First-principles data

crystal; space group; case; theory; average in-plane stress (tensile positive) [GPa]
RhCo2Ni; Pmm2, orthorhombic; ε_biax = +0.75% in the (001) plane; PBEsol; 3.180
Hf3TiC2S2; P-3m1, trigonal; ε_biax = +2.4% in the (0001) plane; r2SCAN; 8.239
sodium antimony disulfide (NaSbS2); C2/m, monoclinic; ε_biax = +1.5% in the (001) plane; r2SCAN; 1.251
FeCo2Ga4; I4/mmm; +2.4% biaxial strain in the (001) plane, other dimensions held; PBEsol; 8.128